According to PET-OMat-S+D3(BJ) (machine-learned potential), rhombohedral BiLi2CsBr6 (space group R-3) has a lowest optical phonon frequency at Γ (imaginary shown as negative) of 29.93 1/cm.

According to GGA-PBEsol, monoclinic Tl2Li3Br5 (space group C2/m) has a lowest optical phonon frequency at Γ (imaginary shown as negative) of 29.95 1/cm.

According to GGA-PBEsol, Ti2NAs (space group R3m) has a lowest optical phonon frequency at Γ (imaginary shown as negative) of 200.9 1/cm.

According to GGA-PBEsol, tetragonal In2Ir2Sr (space group I4/mmm) has a lowest optical phonon frequency at Γ (imaginary shown as negative) of 75.47 1/cm.